Crystal; Space group; System; experiment; Theory; Remark; Result
InAl2P2As; P3m1; neutral P vacancy (next to 3 Al and 1 In), 24-atom cell, from the pure elements; -; r²SCAN; doubtful: it includes the strain energy of another functional's geometry; formation energy 3.91 eV
rock salt CsI; -; neutral cesium vacancy, 32-atom cell, Cs-rich; -; r²SCAN; doubtful: it includes the strain energy of another functional's geometry; formation energy 4.89 eV
rhombohedral YTaC2(11-20); R-3m, no. 166; 8.1 Å film; -; r²SCAN; -; surface energy 2.61 J/m²
CoNiSi4; R-3m; neutral Co interstitial, 24-atom cell; -; GGA-PBE; -; density of states within about 0.4 eV of the Fermi level 0.217 states/eV per atom
monoclinic ordered Sb2Te1.5Se1.5(010); Cm, no. 8; 6.2 Å film; -; LDA; -; electron affinity 4.50 eV
rhombohedral InGaO3(0001); R-3, no. 148; 14.3 Å film; bulk InGaO3 (β-Ga2O3 type, C2/m): band gap 3.3 eV (approximate); GGA-PBE; -; theoretical smallest direct gap 1.614 eV
Sc6Al3InN10; Amm2; -; -; PET-OMat-S (machine-learned potential); -; highest zone-centre vibration of the computed cell 746.2 cm⁻¹
monoclinic ordered Sn0.5Si0.5O2; C2, no. 5; -; -; MACE-MPA-0 (machine-learned potential); -; volume 19.6 Å³ per atom